{"formula": "Sc3Sb2P", "sg": "Fddd", "xc": "r2SCAN", "density of electronic states at ε_F [per eV per atom]": 0.15}
{"formula": "CrRhZnGa", "sg": "F-43m", "xc": "r2SCAN", "density of electronic states at ε_F [per eV per atom]": 0.31}